## MoTi2S4Se2 in Cm
r2SCAN+D3(BJ) results
DOS near EF (about ±0.2 eV): 0.506 states/eV per atom

## Pd3IrY2 in R-3m
HISS results
DOS near EF (about ±0.2 eV): 0.509 states/eV per atom